First-principles data

Formula & Space group & Method & Result \\
\hline
AlB2-type ThAl$_2$ & - & DFT-r2SCAN & room-temperature resistivity 19 μΩ cm \\
trigonal Bi$_2$MgI$_2$ & No. 164 & HSE06 with spin-orbit coupling & SOC-included electronic gap at the HSE06 level 0.00 eV; HSE06 topological band gap 0.00 eV \\
orthorhombic Y$_4$B$_5$C$_4$ & No. 71 & DFT-r2SCAN & ω$_{log}$ (r2SCAN) 34.8 meV; λ$_L$ (clean limit, r2SCAN) 72 nm; clean-limit coherence length (r2SCAN) 54 nm; spread of SC gap Δ(k) over the FS, r2SCAN 55 %; λ⟨ω²⟩ (r2SCAN) 1651 meV² \\
orthorhombic SrCuSn$_2$ & No. 63 & DFT-r2SCAN & formation enthalpy -0.5 eV per atom \\